{"formula": "amorphous InGaZnO₄ (a-InGaZnO₄)", "case": "O atom (bonded to 1 In and 2 Ga; 3.62 Å from the defect) at interstitial H (charge -1; as a hydroxyl; nearest metals Zn at 2.3 Å, Zn at 2.5 Å, Ga at 2.6 Å, Zn at 2.6 Å and Ga at 2.7 Å)", "xc": "LAK on r²SCAN geometries", "remark": "such values missed their lab check; a learned potential made the glass; metals trap two of the electrons, and in HSE06 such forms are almost never as stable as charge +1", "¹⁷O quadrupolar coupling constant C_Q [MHz]": 5.57}